DFT results

LDA predicts that Pb2CaS3 [P-3m1, No. 164] has a CBM effective mass of 0.20 m₀.
evGW0@r2SCAN predicts that In2S3 [R-3c] (+1.5% shear strain between [0001] and [1-100]) has a theoretical minimum vertical band gap of 1.720 eV. When unstrained In2S3 (β, tetragonal, spinel type, I41/amd) is measured, the smallest direct gap is 2.03 eV.
OFR2 gives CaGa2SiP2N2 [Fmm2, No. 42] a theoretical Eg of 0.00 eV.
PBEsol gives HfNi4Au [F-43m, No. 216] a polarization-averaged intraband plasma energy of 3.533 eV, a ρ0λ averaged over transport directions of 12.69 10⁻¹⁶ Ω m², a ν (Hill average) of 0.298, an isotropic aggregate VP of 5.125 km s⁻¹, a S-wave velocity of the polycrystalline material of 2.748 km s⁻¹ and a Debye temperature derived from elastic moduli of 392.0 K.
PET-OMAD-S (machine-learned potential) gives HfRuIrAl [F-43m, No. 216] a Voigt–Reuss–Hill shear modulus of 114.2 GPa, a Hill Young's modulus EH of 291.5 GPa, an elastic constant C11 of 372.7 GPa, an elastic constant C12 of 140.1 GPa, an elastic constant C44 of 112.8 GPa and a ν (Hill average) of 0.277.
PET-OMat-S (machine-learned potential) gives MgV2Rh3 [P4/mmm] (remark: without LO-TO splitting) a highest Γ-point phonon frequency of 283 cm^-1.
HSE06 predicts that Ga4Al3NP6 [R3m, No. 160] has a theoretical minimum vertical band gap of 1.166 eV and a hole conductivity effective mass (directional harmonic mean) of 0.304 m₀.
HSE06 gives Si2C3 [I-4m2] (at 2.5 GPa) a theoretical minimum vertical band gap of 2.564 eV.
LDA predicts that IrCu8 [I4/mmm] (+1.5% uniaxial strain along [110]) has a near-Fermi-level density of states (DOS, window half-width ≈ 0.2 eV) of 0.463 states/eV per atom, a strain energy per atom of 0.827 meV per atom and a σ_uniaxial (tensile > 0) of 1.470 GPa.
r2SCAN predicts that Cd3MgS3Se [R3m, No. 160] has an E_f of -1.01 eV/atom.
PBEsol predicts that PtAl7 [P2/m] has a cell volume per atom of 15.5 Å^3/atom.
PBEsol gives SrAgIn2 [R3m, No. 160] an elastic constant C13 of 27.83 GPa, an elastic constant C33 of 44.99 GPa, an elastic constant C44 of 19.43 GPa, a polarization-averaged intraband plasma energy of 4.853 eV, an ωp (basal plane) of 5.207 eV and a free-carrier plasma energy in the c direction of 4.053 eV.
SevenNet-l3i5+D3(BJ) (machine-learned potential) predicts that LiNbOsSn [F-43m, No. 216] (remark: without LO-TO splitting) has a highest Γ-point phonon frequency of 395 cm^-1.
r2SCAN+rVV10 gives RhNi3 [I4/mmm] a magnetization M of 0.83 Bohr magnetons per atom.
mBEEF predicts that thallium gallium disulfide [I4/mcm, No. 140] has a near-Fermi-level density of states (DOS, window half-width ≈ 0.2 eV) of 0.100 states/eV per atom.
PET-MAD-S 1.6 (machine-learned potential) gives Na2YBiTe2Se2 [P2/m] a bulk modulus B0 of 32 GPa.
HISS predicts that Fr2MoOI5 [I4mm, No. 107] (remark: not the ground state) has a hole conductivity effective mass (directional harmonic mean) of 0.808 m₀ and a maximum spin magnetic moment on a single atom of 0.488 μB.
MACE-MPA-0 (machine-learned potential) gives Au2SnSb [R-3m, No. 166] a lowest zone-centre optic mode frequency (negative when imaginary) of 70.66 cm^-1.
r2SCANh predicts that Al3PSb2 [I-4m2, No. 119] ((110)-plane biaxial strain: -1%) has a theoretical minimum vertical band gap of 1.593 eV.
PBEsol predicts that aluminum nitride [F-43m, No. 216] has a Tr(κL)/3 at room temperature of 288.8 W/(m K) and a directionally averaged lattice thermal conductivity at room temperature without isotope scattering of 289.3 W/(m K). Experiment gives AlN (phase not stated) a thermal conductivity of 180 W/(m K) (ceramic, sintered with 8% Y2O3, yttrium aluminate second phase).
PBEsol gives BaMgCu2Si2 [P-3m1] (remark: doubtful: two programs disagree under PBEsol) a c-axis resistivity–mean free path product of 17.14 10⁻¹⁶ Ω m².
WC gives Mn4HgSeTe4 [I-4, No. 82] (remark: not the ground state) a maximum spin magnetic moment on a single atom of 4.758 μB.
PBEsol predicts that MoCu3 [Pmmm, No. 47] has a cell volume per atom of 12.4 Å^3/atom.
HSE06 predicts that Sr3InO [Pm-3m, No. 221] ((001)-plane biaxial strain: +1%) (remark: without LO-TO splitting) has a highest Γ-point phonon frequency of 242 cm^-1.
PET-OMat-S (machine-learned potential) gives Ca2LaS3 [P-3m1, No. 164] an E_f of -2.13 eV/atom.
BEEF-vdW predicts that SrCaZnAs2 [Cmc2_1, No. 36] has an E_f of -1.00 eV/atom.
r2SCAN+rVV10 predicts that L12 TiPd3 (+1.5% (111) biaxial strain, out-of-plane dimension fixed) has an average Fermi velocity of 2.203 10⁵ m/s, a strain energy per atom of 9.325 meV per atom and an average in-plane normal stress (+ tensile, − compressive) of 6.766 GPa.
GFN1-xTB (tight binding) gives Ga3AlPAs3 [Amm2] (+1.5% biaxial strain in the (001) plane) a cell volume per atom of 23.3 Å^3/atom.
HSE06 gives MgZrTeO6 [P312, No. 149] (+3% (11-20) biaxial strain, out-of-plane dimension fixed) a lowest zone-centre optic mode frequency (negative when imaginary) of 79.98 cm^-1.
PBEsol gives Hf3B4 [Immm, No. 71] an E_f of -0.91 eV/atom.
r2SCAN gives La4Ga2O [I4/mmm, No. 139] a near-Fermi-level density of states (DOS, window half-width ≈ 0.2 eV) of 0.615 states/eV per atom.
HSE12 predicts that YCuSTe [R-3m, No. 166] (remark: doubtful) has a CBM effective mass of 0.47 m₀.